Hf5Ge3 (No. 193); optB88-vdW; D(E) averaged from about 0.4 eV below to about 0.4 eV above E_F: 0.525 states/eV per atom
GaAl2Sb3, (11-20) film, about 9 Å thick ({110} on the underlying cubic axes); PBEsol; E_vac − E_VBM: 4.77 eV
PbSbS2Br (C2/m), (100) surface, 13.7 Å film; r2SCAN; mean nearest-neighbour distance: 2.656 Å; vertical distance between the film's topmost and bottommost nuclei: 13.54 Å; shortest interatomic distance d_min: 2.364 Å
HfTiGe2Si2 (C2), (100) surface, 4.3 Å film; LDA; calculated VBM–CBM gap: 0.00 eV
ScBiSb2Te6 (No. 6); PBE+D3(BJ); bulk modulus B_0: 35 GPa
LiCo2O4 (No. 10), Fe_Co (site 2 of 2), doped with 25% iron; vdW-DF2; D(E) averaged from about 0.4 eV below to about 0.4 eV above E_F: 0.543 states/eV per atom; electron spin polarization in an energy window around E_F: -60.47 %; total spin moment m_s of the cell: 2.996 Bohr magnetons; largest atomic spin magnetic moment: 1.895 Bohr magnetons
arsenous iodide (No. 162); LDA; calculated VBM–CBM gap: 1.74 eV [measured: AsI3 (R-3): band gap 2.54 eV (single crystal, linear extrapolation to 0 K)]
YSc2InN4 (No. 119); PBE; calculated largest energy gap near the Fermi level: 0.795 eV; calculated E_LUMO − E_HOMO: 0.795 eV
Zn2SeO (P-4m2); PBEsol (remark: doubtful); D(E) averaged from about 0.4 eV below to about 0.4 eV above E_F: 0.037 states/eV per atom
TaFe3 (No. 225); r2SCAN+rVV10; D(E) averaged from about 0.4 eV below to about 0.4 eV above E_F: 0.626 states/eV per atom; electron spin polarization in an energy window around E_F: 7.71 %; largest atomic spin magnetic moment: 2.782 Bohr magnetons
rock-salt zirconium(III) nitride (No. 225), Pb_Zr, 1 of 16 replaced; PBEsol; cell parameter a: 4.594 Å; average of the 6 shortest interatomic distances from the doping site: 2.413 Å; lattice volume change on a per-atom basis: 2.596 %
PbSc2SnO6 (No. 146); LDA (remark: doubtful: it includes the strain energy of another functional's geometry); formation enthalpy: -2.78 eV per atom
MoWSi4 (No. 129), (100) surface, 8.1 Å thick layer; PET-MAD-S 1.6 (machine-learned potential); surface energy: 2.87 J m-2
hexagonal close-packed elemental ruthenium, (0001) surface, 6.4 Å thick layer; EAM (force field); surface energy: 3.03 J m-2
ScZnAlO4 (No. 160), (11-20) surface, 6.4 Å thick layer; r2SCAN; electron affinity: 2.57 eV
NaScHgCd (No. 99); PBEsol; atomic volume: 22.5 Å^3/atom
Sr2ZrO4 (Pbam); PBE; atomic volume: 15.3 Å^3/atom
PtInGa (No. 216), (110) surface, 4.4 Å thick layer; revPBE (remark: doubtful: it includes the strain energy of another functional's geometry); surface energy: 0.72 J m-2
WMoO5 (Amm2); vdW-DF2; D(E) averaged from about 0.2 eV below to about 0.2 eV above E_F: 0.299 states/eV per atom
Cd5S3Se2 (No. 8), Bi_Se (site 2 of 2), doped with 16.7% bismuth; r2SCAN; largest atomic spin magnetic moment: 0.223 Bohr magnetons
BiSbSeTe2 (C2/m), sheet, 1 layer; LDA (remark: doubtful: it includes the strain energy of another functional's geometry); formation enthalpy: -0.19 eV per atom
rock-salt hafnium(III) nitride, P_N, 1 of 16 replaced; r2SCAN+SOC; D(E) averaged from about 0.4 eV below to about 0.4 eV above E_F: 0.294 states/eV per atom
geikielite (magnesium titanium trioxide), (0001) surface, 4.6 Å thick layer; PET-OMAD-S (machine-learned potential); surface energy: 1.16 J m-2
WZrS3Se (P3m1); GFN1-xTB (tight binding) (remark: doubtful: it relaxed to a cell whose proportions differ from the given one's by over 8%); D(E) averaged from about 0.4 eV below to about 0.4 eV above E_F: 0.363 states/eV per atom
gamma-titanium monoaluminide (No. 123), (110) surface, 14.0 Å thick layer; PBE; mean nearest-neighbour distance: 2.800 Å; vertical distance between the film's topmost and bottommost nuclei: 11.92 Å; shortest interatomic distance d_min: 2.782 Å
InAl3O6 (No. 146), Sn_In, 1 of 4 replaced; PBEsol; total spin moment m_s of the cell: 0.925 Bohr magnetons; largest atomic spin magnetic moment: 0.311 Bohr magnetons
WV2MoO10 (P-4), sheet, 2 layers; PBE+D3(BJ); electron affinity: 5.67 eV
CsGaS2-mC16, (001) surface, 13.8 Å thick layer; PBE; E_vac − E_VBM: 5.24 eV
Ti8Si7Ge (No. 12), V_Si⁰ (site 4 of 5), supercell size: 32 atoms, reference: pure elements; r2SCAN (remark: doubtful: it includes the strain energy of another functional's geometry); formation enthalpy: 1.93 eV
AlIn2GaO6 (No. 146); PBEsol; electron effective mass m*: 0.22 m₀
cinnabar (mercury(II) sulfide), (10-10) surface, 4.8 Å thick layer; PBEsol; mean nearest-neighbour distance: 2.485 Å; shortest interatomic distance d_min: 2.485 Å
Li2Mn3NbO8 (C2/m); r2SCAN; calculated largest energy gap near the Fermi level: 0.744 eV; calculated E_LUMO − E_HOMO: 0.209 eV